When I-42m Cu2ZnGeS4(001) on Fm-3m YN(100) is calculated with r²SCAN+rVV10, the ideal work of separation is 1.06 J/m2, the minimum distance across the interface d_min is 1.95 Å and the interface dipole potential is 1.18 eV.
When the tetragonal Hf₃Ge₂ (100)/orthorhombic GeAsSe (001) interface is calculated with r²SCAN+rVV10 with HSE06 band edges (remark: this method failed a lab check: a barrier's change between two metals on one substrate), the n-SBH is 1.13 eV and the p-SBH is 1.14 eV.
We ran DFT (r2SCAN) on an a-SiO₂/mostly crystalline HfO₂ interface with a layer of Ce oxide at a coverage of 3.6×10¹⁴ cations/cm² (remark: a learned potential made the glass; this method failed its lab check) and found that its Vth shift is -0.343 V, its extra thickness is 1.537 Å and its formation energy per cation from the crystalline oxide is 0.558 eV.
When Im-3m Ta(110) on P63/mmc SrCuAs(11-20) is calculated with r²SCAN+rVV10 (remark: this method failed a lab check: work of separation), the ideal work of separation is 2.50 J/m2.
When Fd-3m Y2Ti2O7(100) on Pbcn BiVO4(010) is calculated with r²SCAN+rVV10 with HSE06 band edges, the barrier height for holes going from Y₂Ti₂O₇ to BiVO₄ is 0.52 eV and the barrier height for electrons going from BiVO₄ to Y₂Ti₂O₇ is 1.47 eV.
We ran r²SCAN+rVV10 on a monoclinic Nb₂O₅ (100)/tetragonal Sr₄P₂O (101) stack and found that its ideal work of separation is 1.87 J/m2, its minimum distance across the interface d_min is 2.36 Å and its interface dipole potential is 2.45 eV.
We ran DFT (r2SCAN) on Cr₃Ga deposited on SiGe (110) and found that its interface energy per unit area is 1.24 J/m2.
We ran DFT (r2SCAN) on Mo₃Hf deposited on amorphous HfO₂ (remark: a learned potential made the glass; this method failed a lab check: effective work function on HfO₂) and found that its metal gate effective work function is 3.700 eV.
When P in place of Ge at the interface of NiGe(010) on Ge(001) (0.78×10¹⁴ per cm²) is calculated with DFT (r2SCAN) (remark: the Fermi level reaches a band edge; an idealized interface; this method failed its lab check), the electron Schottky barrier height shift, doped minus undoped is -0.01 eV.
When a cubic Bi₂Sn₂O₇ (110)/cubic LaAlO₃ (110) stack is calculated with r²SCAN+rVV10, the ideal work of separation is 1.25 J/m2, the minimum distance across the interface d_min is 1.87 Å and the interface dipole potential is -0.89 eV.
We ran DFT (r2SCAN) on largely disordered Pb₃Zr deposited on amorphous HfO₂, interfacial oxygen 7 nm⁻² (remark: a learned potential made the glass) and found that its work function of the separated electrode is 4.607 eV.
We ran HSE06+SOC on the Zn₀.₉₃₇₅Mg₀.₀₆₂₅S₀.₀₆₂₅Te₀.₉₃₇₅/Hg₀.₂₅Cd₀.₇₅Se₀.₉₃₇₅Te₀.₀₆₂₅ interface (substrate: GaSb(001)) and found that its barrier height for electrons going from Zn₀.₉₃₇₅Mg₀.₀₆₂₅S₀.₀₆₂₅Te₀.₉₃₇₅ to Hg₀.₂₅Cd₀.₇₅Se₀.₉₃₇₅Te₀.₀₆₂₅ is -1.487 eV, its barrier height for holes going from Zn₀.₉₃₇₅Mg₀.₀₆₂₅S₀.₀₆₂₅Te₀.₉₃₇₅ to Hg₀.₂₅Cd₀.₇₅Se₀.₉₃₇₅Te₀.₀₆₂₅ is 0.429 eV, its calculated band gap of Zn₀.₉₃₇₅Mg₀.₀₆₂₅S₀.₀₆₂₅Te₀.₉₃₇₅ is 1.903 eV and its calculated band gap of Hg₀.₂₅Cd₀.₇₅Se₀.₉₃₇₅Te₀.₀₆₂₅ is 0.844 eV.
We ran DFT (r2SCAN) on ScSi deposited on Si (100), with Zr segregated at the interface and found that its interface energy per unit area is 0.62 J/m2.
We ran r²SCAN+rVV10 on an orthorhombic TlF (100)/orthorhombic FeSe₂ (001) stack and found that its ideal work of separation is 0.38 J/m2, its minimum distance across the interface d_min is 2.84 Å and its interface dipole potential is -0.78 eV.
When a hexagonal Ta₂AlC (0001)/triclinic In₄Sn₃O₁₂ (001) stack is calculated with r²SCAN+rVV10 (remark: this method failed a lab check: work of separation), the ideal work of separation is 3.71 J/m2.
When the VSe₂–TiS₃ monolayer interface is calculated with r²SCAN+rVV10 with HSE06 band edges (remark: this method failed a lab check: a barrier's change between two contacts, against spectra), the n-SBH is 0.504 eV and the p-SBH is 0.612 eV.
We ran r²SCAN+rVV10 on an orthorhombic BaTiO₃ (010)/tetragonal AlInP₂ (100) [zincblende (110)] stack and found that its ideal work of separation is 1.66 J/m2, its minimum distance across the interface d_min is 1.83 Å and its interface dipole potential is -2.42 eV.
When ScB₂ deposited on ZnSe (001) is calculated with DFT (r2SCAN), the interface energy per unit area is 0.31 J/m2.
We ran DFT (r2SCAN) on As replacing Si at the interface between C49-TiSi₂(021) and Si(110) (1.19×10¹⁴ atoms/cm²) (remark: an idealized interface; this method failed its lab check) and found that its n-type Schottky barrier height is 0.28 eV and its ΦBp is 0.50 eV.
We ran a dielectric-dependent hybrid+SOC on the β-AlIn₀.₂₅Ga₀.₇₅O₃/β-AlGaO₃ interface (substrate: β-AlGaO₃(001)) (remark: this method failed a lab check: barrier for holes) and found that its barrier height for holes going from β-AlIn₀.₂₅Ga₀.₇₅O₃ to β-AlGaO₃ is 0.016 eV.
When AlF₃ (112̄0) covered by RuAl (110) is calculated with r²SCAN+rVV10 with HSE06 band edges, the n-SBH is 1.67 eV.
We ran r²SCAN+rVV10 on a cubic La₂Zr₂O₇ (110)/tetragonal ZnSnSb₂ (110) stack and found that its ideal work of separation is 0.54 J/m2, its minimum distance across the interface d_min is 2.01 Å and its interface dipole potential is -1.53 eV.
When Fm-3m TbAs(100) on P-4m2 HgCdTe2(001) [zincblende (100)] is calculated with r²SCAN+rVV10 (remark: this method failed a lab check: work of separation), the ideal work of separation is 0.49 J/m2.
When an orthorhombic AlGaN₂ (100) [wurtzite (11-20)]/monoclinic La₂Si₂O₇ (011) stack is calculated with r²SCAN+rVV10, the ideal work of separation is 1.53 J/m2, the minimum distance across the interface d_min is 1.87 Å and the interface dipole potential is 3.10 eV.